Relaxed structures from a DFT study of the aqueous equilibrium [TaO(OH)3(H2O)2] + C6H6O3 ⇌ [Ta(C6H5O3)(OH)4] + 2 H2O; ligand, in any protonation state: maltolate

They can include metastable forms and fragments. Learned potentials proposed many of the starting structures.

A dissolved species (6 C, 9 H, 7 O and 1 Ta atoms, singlet), relaxed in B3LYP-D4 in a continuum of water:
23
pbc="F F F"
Ta -2.128 -0.811 0.423
C 2.962 -0.991 0.206
C 2.023 0.087 -0.191
O 2.622 1.194 -0.692
C 1.939 2.263 -1.101
C 0.577 2.323 -1.046
C -0.118 1.198 -0.533
O -1.392 1.096 -0.417
C 0.649 0.06 -0.099
O -0.066 -0.955 0.368
H 2.406 -1.855 0.588
H 3.65 -0.629 0.987
H 3.57 -1.305 -0.658
H 2.588 3.056 -1.472
H 0.047 3.212 -1.389
O -2.563 -2.556 1.171
O -3.857 -0.007 0.186
O -2.066 -1.589 -1.383
O -1.856 -0.038 2.215
H -2.614 -2.668 2.132
H -4.081 0.869 -0.16
H -1.281 -1.944 -1.822
H -1.011 -0.01 2.686

A dissolved species (6 C, 11 H, 8 O and 1 Ta atoms, singlet), relaxed in B3LYP-D4 in a continuum of water:
26
pbc="F F F"
Ta -1.991 -0.201 0.899
C 0.064 0.711 -2.722
C 1.076 0.471 -1.66
O 2.311 0.932 -1.977
C 3.346 0.782 -1.142
C 3.218 0.179 0.066
C 1.94 -0.32 0.495
O 1.765 -0.853 1.628
C 0.852 -0.177 -0.465
O -0.344 -0.685 -0.179
H -0.945 0.523 -2.339
H 0.245 0.044 -3.582
H 0.132 1.749 -3.082
H 4.269 1.2 -1.545
H 4.085 0.085 0.722
O -3.197 0.345 -0.514
O -0.626 -0.79 2.606
O -2.394 -2.111 0.741
O -3.218 0.132 2.364
O -1.14 1.555 1.032
H -0.302 1.862 0.658
H 0.321 -0.896 2.254
H -3.008 0.163 3.309
H -3.772 -0.292 -0.964
H -1.828 -2.788 0.346
H -0.861 -1.62 3.051

A dissolved species (6 C, 7 H, 6 O and 1 Ta atoms, singlet), relaxed in B3LYP-D4 in a continuum of water:
20
pbc="F F F"
Ta 0.9 -2.287 0.896
C -1.265 2.333 1.26
C -0.589 1.665 0.122
O -0.53 2.405 -1.009
C 0.037 1.971 -2.134
C 0.607 0.733 -2.233
C 0.577 -0.091 -1.086
O 1.058 -1.287 -1
C -0.038 0.403 0.109
O -0.021 -0.446 1.131
H -2.303 2.588 0.991
H -0.744 3.27 1.517
H -1.271 1.673 2.136
H -0.012 2.707 -2.937
H 1.063 0.404 -3.167
O 0.95 -3.922 -0.162
O -0.124 -2.905 2.432
O 2.529 -2.149 1.552
H 0.271 -4.119 -0.825
H -1.093 -2.947 2.408

A dissolved species with 12 outer waters (6 C, 33 H, 19 O and 1 Ta atoms, singlet), relaxed in B3LYP-D4 in a continuum of water:
59
pbc="F F F"
Ta -0.8 0.141 0.176
C 4.047 -1.407 0.746
C 3.499 -0.237 0.015
O 4.423 0.515 -0.625
C 4.107 1.6 -1.331
C 2.819 2.033 -1.465
C 1.8 1.29 -0.821
O 0.542 1.558 -0.863
C 2.175 0.137 -0.054
O 1.176 -0.505 0.539
H 3.252 -2.139 0.935
H 4.466 -1.093 1.718
H 4.852 -1.876 0.163
H 4.98 2.078 -1.776
H 2.592 2.921 -2.055
O -1.552 -1.306 1.22
O -2.253 1.214 -0.375
O -0.743 -0.953 -1.444
O -0.513 1.271 1.808
H -1.52 -1.284 2.215
H -2.388 2.198 -0.482
H -0.12 -1.709 -1.593
H 0.22 1.099 2.416
O -0.445 3.672 -2.42
H -1.077 3.23 -3.041
H -0.03 2.933 -1.926
O -2.364 2.473 -3.992
H -2.265 1.497 -3.886
H -3.16 2.71 -3.464
O 1.578 -3.907 2.802
H 1.223 -4.353 3.585
H 1.608 -2.95 3.041
O -0.277 -3.76 0.781
H -0.744 -2.906 0.934
H 0.377 -3.837 1.519
O -4.488 3.247 -2.311
H -4.964 4.033 -2.618
H -3.899 3.567 -1.593
O -2.073 -0.265 -3.715
H -1.575 -0.524 -2.898
H -1.562 -0.638 -4.448
O -1.182 -1.341 3.893
H -1.5 -0.537 4.33
H -0.21 -1.211 3.788
O 1.462 -1.192 3.175
H 2.187 -0.685 3.57
H 1.417 -0.912 2.228
O -2.09 -5.833 0.908
H -2.598 -5.706 1.723
H -1.453 -5.078 0.89
O -1.361 3.851 1.964
H -0.576 4.409 2.075
H -1.014 2.921 1.937
O 0.927 -3.092 -1.57
H 0.544 -3.442 -0.724
H 0.71 -3.755 -2.242
O -2.44 3.87 -0.546
H -2.064 3.999 0.361
H -1.682 3.966 -1.175

A dissolved species with 12 outer waters (6 C, 33 H, 19 O and 1 Ta atoms, singlet), relaxed in B3LYP-D4 in a continuum of water:
59
pbc="F F F"
Ta -1.035 0.507 0.923
C 4.037 1.376 1.033
C 2.896 2.289 0.775
O 3.249 3.567 0.506
C 2.362 4.528 0.258
C 1.017 4.292 0.249
C 0.578 2.975 0.522
O -0.652 2.59 0.545
C 1.556 1.963 0.801
O 1.062 0.765 1.071
H 3.737 0.335 0.862
H 4.375 1.467 2.079
H 4.882 1.63 0.377
H 2.833 5.492 0.064
H 0.312 5.096 0.039
O -1.013 -1.398 1.431
O -2.832 0.87 0.478
O -0.6 0.008 -0.952
O -1.136 0.923 2.857
H -0.855 -1.599 2.382
H -3.251 1.281 -0.343
H 0.332 -0.184 -1.236
H -0.819 0.269 3.513
O -0.487 -3.413 -3.488
H -1.161 -2.856 -3.017
H -0.87 -4.303 -3.515
O -0.081 -1.398 4.029
H 0.831 -1.44 3.641
H -0.104 -2.031 4.762
O 1.067 -3.164 0.774
H 0.286 -2.573 0.83
H 1.312 -3.186 -0.178
O 1.719 -3.185 -1.942
H 0.932 -3.339 -2.531
H 2.429 -3.749 -2.284
O -2.238 -1.824 -2.128
H -2.483 -2.366 -1.338
H -1.648 -1.123 -1.748
O 1.933 -0.468 -1.79
H 2.518 -0.245 -1.049
H 1.965 -1.453 -1.857
O -4.516 -0.528 -2.897
H -3.692 -1.031 -2.667
H -4.545 -0.518 -3.865
O 0.224 3.125 3.89
H -0.241 2.365 3.468
H 1.068 3.187 3.419
O -3.801 1.868 -1.747
H -4.127 1.054 -2.205
H -2.93 2.048 -2.174
O -2.757 -3.143 0.231
H -2.36 -4.026 0.266
H -2.13 -2.561 0.725
O -1.202 2.077 -2.694
H -0.944 1.33 -2.101
H -1.108 1.728 -3.593
O 2.21 -1.333 2.548
H 1.927 -0.52 2.075
H 1.969 -2.048 1.915
